Calculated properties

formula, space group, system, experiment, theory, remark, result
Pt₅Au, Cmmm, -, -, DFT (PBEsol), -, cell volume per atom 15.4 Å³ per atom
Ti₄TaCrB₄, P3m1, constrained to the Ti₄TaCrC₄ lattice, -, GAM, -, magnetic moment per atom 0.15 μB per atom
AgCdPS₄, I4̄, constrained to the NaCdPS₄ lattice, -, HSE06 hybrid DFT, -, computed bandgap energy 2.76 eV
MgSnO₂, I4mm, -, -, DFT-LDA, -, shear modulus (VRH average) 23.02 GPa; E_VRH 61.99 GPa; elastic tensor component C11 113.5 GPa; elastic tensor component C12 104.0 GPa; elastic tensor component C13 30.55 GPa
Ni₅Ge, C2/m, "+2% equibiaxial strain in (100), other strain components zero", -, DFT (PBEsol), -, D(E) averaged from about 0.2 eV below to about 0.2 eV above E_F 1.365 states/eV per atom; spin polarisation of the electronic states near the Fermi level -25.61 %; maximum local spin moment 0.188 μ_B; strain-induced change in total energy 12.63 meV atom⁻¹; half-trace of the in-plane stress tensor (compression negative) 8.949 GPa
Ba₃GeTe₄, P4/mmm, -, -, DFT (PBEsol), -, lowest photon energy hν with α ≥ 10 μm⁻¹ 1.258 eV; R at 589 nm 26.22 %; refractive index at 589 nm 2.679; k (589 nm) 0.995; refractive index at 193 nm 1.416; lowest zone-centre optic mode frequency (negative when imaginary) -128.2 cm^-1
Ga₄In₃N₇, R3m, -, -, DFT (PBEsol), -, shear modulus (VRH average) 72.65 GPa; E_VRH 189.0 GPa; elastic tensor component C11 270.1 GPa; elastic tensor component C12 101.6 GPa; elastic tensor component C13 88.16 GPa
Fe₄Ni₃, I4/mmm, [001] axis strained uniaxially by -2.4%, -, PBEsol+DMFT, -, largest long-lived d-shell local moment in the paramagnetic state 1.983 μ_B; largest instantaneous d-electron local moment 2.483 μ_B
NaSrSnBiO₆, F4̄3m, -, -, DFT (PBEsol), -, cell volume per atom 13.9 Å³ per atom
Ni₄Cu₃, I4/mmm, (001) in-plane biaxial strain of -0.75%, -, EAM (force field), -, cell volume per atom 11.4 Å³ per atom
Ca₂Rh, Fm3̄m, -, -, HISS, -, D(E) averaged from about 0.2 eV below to about 0.2 eV above E_F 0.585 states/eV per atom; ⟨v_F⟩ 5.446 10⁵ m/s
W₂IrCo₂Si₄, P3m1, -, -, r2SCAN meta-GGA, -, "mass per unit volume 10.02 g/cm^3; ⟨d_NN⟩ 2.366 Å; a 3.959 Å; unit cell dimension c 9.648 Å; ⟨d_NN⟩ (Ir site, 8-fold coordination) 2.483 Å"
In₄N₂PAs, Pmm2, at a pressure of 1.5 GPa, -, WC, -, computed bandgap energy 0.00 eV
CuAgAl₂Te₄, Ama2, -, -, PET-MAD-S 1.6 (machine-learned potential), -, "shear modulus (VRH average) 16.42 GPa; E_VRH 44.15 GPa; highest zone-center phonon frequency of the computed cell 354.2 cm^-1; configurational energy (I4̄ ordering taken as zero) 60.99 meV atom⁻¹; Poisson's ratio (Voigt–Reuss–Hill average) 0.345; speed of sound (longitudinal, polycrystalline) 3.645 km s⁻¹"
SrTi₂HfO₆, P6̄m2, -, -, DFT (PBEsol), -, D(E) averaged from about 0.2 eV below to about 0.2 eV above E_F 0.792 states/eV per atom; spin polarisation of the electronic states near the Fermi level 86.78 %; maximum local spin moment 0.782 μ_B
MgCePt₂P₂, P3̄m1, -, -, RPA@r²SCAN, -, heat of formation -1.01 eV/atom
C6H22Br4N2Sn, P-1, at 1 GPa, -, PET-MAD-S 1.6+D3(BJ) (machine-learned potential), without LO-TO splitting, highest-frequency Γ mode without LO–TO splitting 3191 cm^-1
Zr₅MnRh₄, P4/mmm, -, -, HSE06 hybrid DFT, doubtful, D(E) averaged from about 0.2 eV below to about 0.2 eV above E_F 0.517 states/eV per atom
Sc2O3, R-3, -, Sc2O3 (Ia-3): band gap = 5.7 eV, DFT-LDA, -, computed bandgap energy 4.04 eV
Ga2Al4P5As, P3m1, -4.5% biaxial strain in the (0001) plane, -, HSE06 hybrid DFT, -, computed direct band gap 2.741 eV; median ħω of optical transitions 5.878 eV; strain-induced change in total energy 57.14 meV atom⁻¹; half-trace of the in-plane stress tensor (compression negative) -10.14 GPa
orthorhombic perovskite KNbO₃, -, -, -, r2SCAN meta-GGA, -, electron effective mass 0.53 m_0
V₂Cu₅Pd, P4̄m2, -, -, DFT (PBEsol), -, "mass per unit volume 8.936 g/cm^3; ⟨d_NN⟩ 2.520 Å; a 3.756 Å; unit cell dimension c 6.930 Å; ⟨d_NN⟩ (Pd site, 8-fold coordination) 2.612 Å"
Ta₆MoW₄Co, Imm2, -, -, r2SCAN meta-GGA, -, D(E) averaged from about 0.4 eV below to about 0.4 eV above E_F 0.606 states/eV per atom
Sr₂PdGa₃, P6₃/mmc, -, -, BEEF-vdW, -, D(E) averaged from about 0.4 eV below to about 0.4 eV above E_F 0.485 states/eV per atom; structural energy difference relative to the P6̄m2 form 43.30 meV atom⁻¹
YPd₅Al₄, P4/mmm, [100] axis strained uniaxially by +1.5%, -, r²SCAN+SOC, doubtful, D(E) averaged from about 0.2 eV below to about 0.2 eV above E_F 0.370 states/eV per atom
rutile-type PdF2, P42/mnm, -, -, PBEsol+SOC, "doubtful: a missing or small moment may come from starting with too little spin, or none", D(E) averaged from about 0.2 eV below to about 0.2 eV above E_F 0.821 states/eV per atom
In₂S₂Te, R3m, -, -, rev-vdW-DF2, -, cell volume per atom 25.3 Å³ per atom
HfN, P6₃/mmc, initial structure: NiAs type, "HfN (cubic, Fm-3m): density = 13.9 g/cm³", r2SCAN meta-GGA, -, mass per unit volume 13.26 g/cm^3; ⟨d_NN⟩ 2.297 Å; a 3.153 Å; unit cell dimension c 5.602 Å; shortest Hf–X distance (X any atom) 2.297 Å
WMo3Se3Te5, P3m1, -, -, HSEsol, -, computed direct band gap 1.176 eV
CO₂, P4₂/mnm, at a pressure of 1.5 GPa, -, r²SCAN+D3(BJ), -, electron effective mass 0.74 m_0
ordered PdPtSi₀.₇₅Ge₀.₂₅, I4mm, -, -, HSE06 hybrid DFT, -, D(E) averaged from about 0.4 eV below to about 0.4 eV above E_F 0.162 states/eV per atom
HfTaSi₄C₆, Cm, -, -, MACE-MPA-0 (machine-learned potential), -, lowest zone-centre optic mode frequency (negative when imaginary) 88.05 cm^-1